First-principles data

## Si3N4/Al0.25Ga0.75N (polar faces), N atom (bonded to 2 Si at 1.62 to 1.69 Å with an angle of 117°; 2.4 Å from the defect's centre; 3.9 Å into the amorphous Si3N4 from the interface at the N face (000-1) of Al0.25Ga0.75N) at interstitial H (charge -1; 5.4 Å into the amorphous Si3N4 from the interface at the N face (000-1) of Al0.25Ga0.75N) in a stack
HSE06 ΔSCF results
remark: atoms' shifts narrowly missed their lab check; one small model of the interface; includes a wider rearrangement of the stack; includes this model's interface dipole
N 1s binding energy minus its average over interior sites of the Al0.25Ga0.75N without the defect: -2.62 eV

## hydroxylated monoclinic ZrO2(001), with 7.5 bridging OH per nm², N atom (in C6H18HfN3; bonded to 2 C and Hf, and to Zr of the surface) of the adsorbed product of the step O-H* + Hf(NMe2)4 → O-Hf(NMe2)3* + HNMe2, coverage 0.93 per nm²
PBEsol ΔSCF on r2SCAN+rVV10 geometries results
remark: not checked against measurements; the product may have lower forms
N 1s core-level shift with respect to N bound to 2 C and Hf in gas-phase Hf(NMe2)4: -0.17 eV

## amorphous InGaZnO4 with 6.9 OH per nm², N atom (bonded to 2 C and Zr, and to Ga of the surface; N-C 1.47 to 1.48 Å, N-Zr 2.26 Å, N-surface Ga 2.07 Å) of intact adsorbed ZrCp(NMe2)3, coverage 0.86 per nm²
PBEsol ΔSCF on r2SCAN+rVV10 geometries results
remark: not checked against measurements; one small patch, and a learned potential made the glass; the surface is metastable, as it has a lower form; at best metastable, as a reacted form is lower
nitrogen 1s core-level binding-energy shift relative to gas-phase CpZr(NMe2)3 N bonded to 2 C and Zr, averaged over 3 atoms: 0.88 eV

## Si(100)-(2×1) with every dimer capped by one OH and one H, the OH groups aligned on one side of the row, N atom (in a molecule with no bond to the surface; bonded to H, C and N; donating an H bond to O) of intact adsorbed 1,2,4-triazole, areal coverage of 0.85 per square nanometer
HSE06 ΔSCF on r2SCAN+rVV10 geometries results
remark: not checked against measurements; the surface is metastable, as it has a lower form
core-level N 1s binding-energy shift (relative to N bonded to H, C and N in gaseous triazole): -1.73 eV

## hydroxylated anatase TiO2(001), with 4.7 terminal OH per nm², N atom (in C2H8NOTi; bonded to H, 2 C and Ti; donating an H bond to O) of the adsorbed product of the step (O)2Ti(NMe2)2* + H2O → (O)2Ti(NMe2)(OH)* + HNMe2 (earlier: Ti(NMe2)4 binds at O-H and loses NMe2 as HNMe2, then the grafted group loses NMe2 as HNMe2 to another O-H), coverage 0.78 per nm²
HSE06 ΔSCF on r2SCAN+rVV10 geometries results
remark: not checked against measurements; the real surface's full reconstruction is left out; one NMe2 had taken a further hydrogen beforehand, which the equation doesn't show; the product may have lower forms
N 1s photoemission binding-energy shift ΔEb from the N site bonded to 2 C and Ti in an isolated TDMAT molecule: 3.32 eV

## NH2/NH-terminated β-Si3N4(0001) with 6.0 NH2 nm⁻² and 6.0 NH nm⁻², N atom (in Cl5H5HfN3Si2; bonded to 2 H and Hf; accepting an H bond from N) of the adsorbed product of the step Hf-N-H* + Si2Cl6 → Hf-N-Si(SiCl3)Cl2* + HCl (earlier: HfCl4 binds at N-H and loses Cl as HCl, then NH3 replaces the grafted group's Cl with NH2, releasing HCl (three times); SiCl3 = trichlorosilyl), areal coverage of 0.67 per square nanometer
PBEsol ΔSCF on r2SCAN+rVV10 geometries results
remark: not checked against measurements; the product may have lower forms
ΔEB(N 1s) relative to N bound to 3 H in NH3(g): -4.19 eV

## bare, unpassivated (110) NiAl, N atom (bonded to 2 C and Hf; one of 2 alike) of intact adsorbed HfCp(NMe2)3, areal coverage of 1.08 per square nanometer
r2SCAN ΔSCF on r2SCAN+rVV10 geometries results
remark: not checked against measurements; the hole is probably overscreened in this small cell; a charge-transfer final state, so the main line may lie higher
core-level N 1s binding-energy shift (relative to N bonded to 2 C and Hf in gaseous HfCp(NMe2)3, a mean over 3 such atoms, after adding the adsorbate-free surface's work function): 1.06 eV
final-state (screening) part of the N 1s shift (relative to N bonded to 2 C and Hf in gaseous HfCp(NMe2)3, a mean over 3 such atoms, after adding the adsorbate-free surface's work function): -0.89 eV

## bare Cu(111), N atom (bonded to 2 H and N, and to Cu of the surface) of intact adsorbed tBuNHNH2, coverage 1.14 per nm²
r2SCAN ΔSCF on r2SCAN+rVV10 geometries results
remark: not checked against measurements
core-level N 1s binding-energy shift (relative to N bonded to 2 H and N in gaseous tBuNHNH2, after adding the adsorbate-free surface's work function): 0.25 eV
initial-state part of the N 1s shift (relative to N bonded to 2 H and N in gaseous tBuNHNH2, after adding the adsorbate-free surface's work function): 3.18 eV
final-state (screening) part of the N 1s shift (relative to N bonded to 2 H and N in gaseous tBuNHNH2, after adding the adsorbate-free surface's work function): -2.93 eV

## dehydrated amorphous SiO2 surface exposing strained silicon atoms and bearing 1.4 free OH groups per square nanometer, N atom (bonded to 2 C and Si, and to Si of the surface) of intact adsorbed SiH2(NEt2)2, areal coverage of 0.69 per square nanometer
HSE06 ΔSCF on r2SCAN+rVV10 geometries results
remark: not checked against measurements; one small patch, and a learned potential made the glass; the surface is metastable, as it has a lower form; at best metastable, as a reacted form is lower
ΔBE(N 1s) relative to N bonded to 2 C and Si in vapor-phase SiH2(NEt2)2: 2.39 eV

## bare C54-TiSi2(001), N atom (bonded to 2 Si and 2 Ti of the surface) of reacted Co(CO)3(NO) (split into C3CoO3 (on Si and Ti), N (on Si and Ti) and O (on Si and Ti)), coverage 0.64 per nm²
r2SCAN ΔSCF on r2SCAN+rVV10 geometries results
remark: not checked against measurements; the thin slab distorts; the surface is metastable, as it has a lower form; other products may be lower
N 1s BE shift (adsorbate-free surface WF added, ref. N bound to O and Co in Co(CO)3(NO) gas): -7.93 eV
initial-state part of the N 1s shift (relative to N bonded to O and Co in gaseous Co(CO)3(NO), after adding the adsorbate-free surface's work function): -5.39 eV
final-state (screening) part of the N 1s shift (relative to N bonded to O and Co in gaseous Co(CO)3(NO), after adding the adsorbate-free surface's work function): -2.54 eV

## bare, unpassivated (10-10) AlN, N atom (in H3N2; bonded to 2 H and N, and to Al of the surface; donating an H bond to N) of the adsorbed product of the step N2H4 → NHNH2* + H* (N2H4 dissociates at a bond to H), areal coverage of 1.08 per square nanometer
PBEsol ΔSCF on r2SCAN+rVV10 geometries results
remark: not checked against measurements; the product may have lower forms
ΔEB(N 1s) relative to N coordinated by 2 H and one N in N2H4 gas: -0.22 eV

## bare Co(0001) slab, N atom (bonded to 3 F, and to Co of the surface) of intact adsorbed NF3, areal coverage of 1.19 per square nanometer
PBEsol ΔSCF on r2SCAN+rVV10 geometries results
remark: not checked against measurements; at best metastable, as a reacted form is lower
shift in N 1s core ionisation energy (binding energy plus adsorbate-free surface work function) relative to nitrogen attached to 3 F in NF3 gas: -4.38 eV